Computed values

When BaGeAs2O8 in C2/m (-0.8% biaxial strain in the (001) plane) is calculated with PBEsol, the volume is 13.8 Å³ per atom.
When hexagonal GeNiPdSr in P-6m2 is calculated with PBEsol, the volume is 20.1 Å³ per atom.